{"formula": "Ce-substituted HfO₂ with the tetragonal P42/nmc structure and an Ce cation fraction of 6.25%", "case": "in-plane cell vectors of the polar phase's (111) plane scaled by -2% biaxial strain, own orientation of lowest energy, one special quasi-random Hf₃₀Ce₂O₆₄ cell", "xc": "DFT-PBEsol", "remark": "not checked against measurements; the tetragonal cell is distorted, and is tetragonal only on average", "tr(ε_∞)/3": 5.17}
{"formula": "monoclinic (P21/c) ZrO2 with Ce on 6.25% of the cation sites, with the dopants filling adjacent cation planes in turn, normal to the polar phase's c axis", "case": "stress-free, Zr30Ce2O64 cell", "xc": "DFT-PBEsol", "remark": "not checked against measurements", "tr(ε_∞)/3": 5.44}
{"formula": "ZrO₂:Sc,Nb (12.5 and 12.5 cat%, respectively) in the monoclinic P21/c phase", "case": "zero external stress, random alloy modelled by one Zr₂₄Sc₄Nb₄O₆₄ SQS", "xc": "DFT (LDA)", "remark": "not checked against measurements", "tr(ε_∞)/3": 5.49}
{"formula": "polar orthorhombic ZrO₂ (space group Pca2_1) with 3.12% of the cations replaced by Ga and 1.56% of the anions replaced by F", "case": "zero external stress, random alloy modelled by one Zr₃₁GaO₆₃F SQS", "xc": "DFT (LDA)", "remark": "not checked against measurements", "tr(ε_∞)/3": 5.44}
{"formula": "t-phase Hf₀.₅Zr₀.₅O₂ (P42/nmc) with 6.25% Zn (cation-site basis) and 3.12% compensating O vacancies (O-site basis)", "case": "zero external stress, random alloy modelled by one Hf₁₅Zr₁₅Zn₂O₆₂ SQS", "xc": "DFT-r2SCAN", "remark": "not checked against measurements", "tr(ε_∞)/3": 4.81}
{"formula": "tetragonal Hf₀.₅Zr₀.₅O₂ (P42/nmc) whose O sites are 1.56% vacant, uncompensated", "case": "in-plane cell vectors of the polar phase's (111) plane scaled by -2% biaxial strain, own orientation of lowest energy, one special quasi-random Hf₁₆Zr₁₆O₆₃ cell", "xc": "DFT-PBEsol", "remark": "not checked against measurements; the tetragonal cell is distorted, and is tetragonal only on average", "tr(ε_∞)/3": 5.41}
{"formula": "P21/c Hf₀.₇₅Zr₀.₂₅O₂ with 6.25% of the cations replaced by La, charge-balanced by O vacancies at 1.56% site concentration", "case": "zero external stress, random alloy modelled by one Hf₂₃Zr₇La₂O₆₃ SQS", "xc": "r2SCAN+rVV10", "remark": "not checked against measurements", "tr(ε_∞)/3": 4.65}
{"formula": "monoclinic (P21/c) ZrO2 with Mg on 3.12% of the cation sites and W on 3.12% of the cation sites", "case": "stress-free, one quasi-random Zr30MgWO64 cell", "xc": "r2SCAN+rVV10", "remark": "not checked against measurements", "tr(ε_∞)/3": 4.92}
{"formula": "gadolinium–silicon co-doped tetragonal HfO₂ (P42/nmc), on 6.25% and 3.12% of cation sites respectively, with 1.56% of O sites vacant as compensation", "case": "zero external stress, random alloy modelled by one Hf₂₉Gd₂SiO₆₃ SQS", "xc": "DFT-r2SCAN", "remark": "not checked against measurements; the tetragonal cell is distorted, and is tetragonal only on average; the cell is held, and may deform if free", "tr(ε_∞)/3": 4.62}
{"formula": "monoclinic (P21/c) HfO2 with Al on 6.25% of the cation sites and V on 6.25% of the cation sites", "case": "stress-free, one quasi-random Hf28Al2V2O64 cell", "xc": "DFT-HSE06", "remark": "not checked against measurements", "tr(ε_∞)/3": 4.35}
{"formula": "yttrium and scandium co-doped monoclinic HfO₂ (P21/c) on 3.12% and 3.12% of cation sites respectively, with 1.56% of O sites vacant for charge compensation", "case": "zero external stress, random alloy modelled by one Hf₃₀YScO₆₃ SQS", "xc": "DFT-PBEsol", "remark": "not checked against measurements", "tr(ε_∞)/3": 4.89}
{"formula": "Ti-substituted HfO₂ with the tetragonal P42/nmc structure and an Ti cation fraction of 6.25%", "case": "in-plane cell vectors of the polar phase's (111) plane scaled by +3% biaxial strain, own orientation of lowest energy, one special quasi-random Hf₃₀Ti₂O₆₄ cell", "xc": "DFT (LDA)", "remark": "not checked against measurements; the tetragonal cell is distorted, and is tetragonal only on average", "tr(ε_∞)/3": 5.23}
{"formula": "HfO₂:Gd,Ta (6.25 and 6.25 cat%, respectively) in the monoclinic P21/c phase", "case": "zero external stress, random alloy modelled by one Hf₂₈Gd₂Ta₂O₆₄ SQS", "xc": "DFT (LDA)", "remark": "not checked against measurements", "tr(ε_∞)/3": 5.04}
{"formula": "polar orthorhombic HfO₂ (space group Pca2_1) with 6.25% of the cations replaced by In and 6.25% by Nb", "case": "zero external stress, random alloy modelled by one Hf₂₈In₂Nb₂O₆₄ SQS", "xc": "r2SCAN+rVV10", "remark": "not checked against measurements", "tr(ε_∞)/3": 4.84}
{"formula": "aluminum and yttrium co-doped monoclinic Hf₀.₅Zr₀.₅O₂ (P21/c) on 3.12% and 3.12% of cation sites respectively, with 1.56% of O sites vacant for charge compensation", "case": "zero external stress, random alloy modelled by one Hf₁₅Zr₁₅AlYO₆₃ SQS", "xc": "r2SCAN+rVV10", "remark": "not checked against measurements", "tr(ε_∞)/3": 4.66}
{"formula": "HfO₂:Y,Ta (3.12 and 3.12 cat%, respectively) in the monoclinic P21/c phase", "case": "zero external stress, random alloy modelled by one Hf₃₀YTaO₆₄ SQS", "xc": "DFT (LDA)", "remark": "not checked against measurements", "tr(ε_∞)/3": 5.00}
{"formula": "scandium- and fluorine-doped tetragonal HfO₂ (space group P42/nmc) with Sc on 3.12% of the cation sites and F on 1.56% of the anion sites", "case": "zero external stress, random alloy modelled by one Hf₃₁ScO₆₃F SQS", "xc": "DFT-PBEsol", "remark": "not checked against measurements", "tr(ε_∞)/3": 5.14}
{"formula": "Pca2₁ Hf₀.₂₅Zr₀.₇₅O₂ with 3.12% Ge on the cation sites", "case": "zero external stress, random alloy modelled by one Zr₂₄Hf₇GeO₆₄ SQS", "xc": "r2SCAN+rVV10", "remark": "not checked against measurements", "tr(ε_∞)/3": 4.96}
{"formula": "tetragonal ZrO₂ (P42/nmc) doped with nitrogen on 3.12% of the anion sites, charge-balanced by oxygen vacancies on 1.56% of the O sites", "case": "Zr₃₂O₆₁N₂ supercell in its lowest-energy orientation, clamped to the 0% biaxially strained (001) plane of the polar phase", "xc": "DFT-PBEsol", "remark": "not checked against measurements", "tr(ε_∞)/3": 5.66}
{"formula": "tetragonal (P42/nmc) HfO2 with Ga on 12.5% of the cation sites and Nb on 12.5% of the cation sites", "case": "stress-free, one quasi-random Hf24Ga4Nb4O64 cell", "xc": "DFT (LDA)", "remark": "not checked against measurements; the tetragonal cell is distorted, and is tetragonal only on average; the cell is held, and may deform if free", "tr(ε_∞)/3": 5.33}
{"formula": "monoclinic (P21/c) ZrO2 with Tm on 18.8% of the cation sites and compensating vacancies on 4.69% of the O sites", "case": "stress-free, one quasi-random Zr26Tm6O61 cell", "xc": "DFT-HSE06", "remark": "not checked against measurements; the monoclinic phase is strongly distorted", "tr(ε_∞)/3": 4.31}
{"formula": "gallium–scandium co-doped tetragonal ZrO₂ (P42/nmc), on 3.12% and 3.12% of cation sites respectively, with 1.56% of O sites vacant as compensation", "case": "zero external stress, random alloy modelled by one Zr₃₀GaScO₆₃ SQS", "xc": "r2SCAN+rVV10", "remark": "not checked against measurements", "tr(ε_∞)/3": 5.05}
{"formula": "t-phase ZrO₂ (P42/nmc) with 6.25% Sr (cation-site basis) and 3.12% compensating O vacancies (O-site basis)", "case": "in-plane cell vectors of the polar phase's (111) plane scaled by 0% biaxial strain, own orientation of lowest energy, one special quasi-random Zr₃₀Sr₂O₆₂ cell", "xc": "DFT-r2SCAN", "remark": "not checked against measurements", "tr(ε_∞)/3": 4.95}
{"formula": "Pca2₁ ZrO₂ with 18.8% Ce on the cation sites", "case": "zero external stress, random alloy modelled by one Zr₂₆Ce₆O₆₄ SQS", "xc": "DFT-HSE06", "remark": "not checked against measurements", "tr(ε_∞)/3": 4.85}